DFT results

Crystal  Symmetry  System  Theory  Result
trigonal KNiAu3C6N6  P312  -  DFT-r2SCAN  magnetization M 0.12 μ_B/atom
tetragonal rhodium cobalt germanide (Rh2CoGe)  I4/mmm  -  MVS  density of states within about 0.2 eV of the Fermi energy 0.913 states/eV per atom; mean magnitude of the group velocity on the Fermi surface 2.815 10⁵ m/s; spin polarization near EF -67.22 %; largest atomic spin magnetic moment 2.045 μB
cubic intermetallic V4RhPt  F-43m  -  DFT-r2SCAN  unit cell dimension a 6.844 Å; calculated density 10.39 g/cm³; average nearest-neighbor distance 2.554 Å; smallest first-neighbour distance of rhodium 2.837 Å; largest Rh–ligand distance in the first coordination shell 2.964 Å
rhombohedral manganese platinum sulfide (MnPtS2)  R-3m  spins antiparallel between neighbouring (0001) planes  DFT-r2SCAN  magnetization M 0.00 μ_B/atom
monoclinic PbSi4C4Sn  Cm  -  PET-MAD-S 1.6 (machine-learned potential)  cell volume per atom 13.9 Å3/atom
monoclinic Hg4SSeTe2  C2/m  -  vdW-DF2  enthalpy of formation -0.08 eV atom⁻¹
FeCu12In3  P4/mmm  on the lattice of FePt12In3  DFT-PBEsol  density of states within about 0.4 eV of the Fermi energy 0.482 states/eV per atom; spin polarization near EF -30.17 %; largest atomic spin magnetic moment 2.893 μB
orthorhombic intermetallic NbNi2Al8  Immm  +3% (100) biaxial strain  DFT-HSE06  density of states within about 0.4 eV of the Fermi energy 0.235 states/eV per atom; ΔE vs. the undeformed cell 15.72 meV per atom; average in-plane normal stress (+ tensile, − compressive) 5.419 GPa